DFT results

Q: What does optB88-vdW give for Li$_3$Tl$_2$Br$_5$ (C2/m) ((001) biaxial strain, ε = +0.5%)?
A: The computed E$_{gap}$ is 3.10 eV.

Task: estimate the hybrid DFT (HSE06) result for Cs$_2$KCuF$_6$ double perovskite ((111) biaxial strain, ε = -1.6%).
Answer: magnetization M 0.20 μB/atom

Task: estimate the hybrid DFT (HSE06) result for BaPdO$_3$ (P6$_3$22) (remark: doubtful).
Answer: electron effective mass 1.86 m_0

Q: What does MVS give for GaAlAsSb (Pmc2$_1$) (remark: doubtful)?
A: The electron effective mass is 0.19 m_0.

Task: estimate the r2SCAN+D3(BJ) result for In$_2$TaNbO$_8$ (P2) ((010) biaxial strain, ε = +1.5%).
Answer: strain-induced change in total energy 5.083 meV/atom and direction-averaged in-plane stress σ$_{ip}$ (positive for tension) 4.505 GPa

Task: estimate the DFT (LDA) result for LiIrSe2 (P-3m1, no. 164) (on the lattice of LiIrS2) (remark: doubtful).
Answer: total (electronic + ionic) dielectric constant 23.4

Task: estimate the PBEsol+DMFT result for AlRuAs (P4/nmm).
Answer: largest paramagnetic-state d-shell local moment at long times 0.073 Bohr magnetons, largest instantaneous d-shell magnetic moment 1.419 Bohr magnetons and m*/m$_{band}$ 1.088

Q: What does DFT (r2SCAN) give for BaLaCuO$_4$ (I4mm) (ε$_{biax}$ = +3% in the (001) plane, all other strains zero)?
A: The lowest Γ-point phonon frequency excluding acoustic modes (imaginary reported as negative) is 72.36 cm⁻¹.